First-principles data

Fe5B6 (Cmmm) | DFT (r2SCAN) | energy of formation -0.19 eV per atom
Ho2Ni3Si5 (Ibam) | DFT (r2SCAN) | energy of formation -0.82 eV per atom
Ga₄In₃Sb₃Te₆ (F222, orthorhombic) | hybrid DFT (HSE06) | energy of formation -0.34 eV per atom
Au₃GdO₆ (I4₁/a, tetragonal) | hybrid DFT (HSE06) | energy of formation -0.90 eV per atom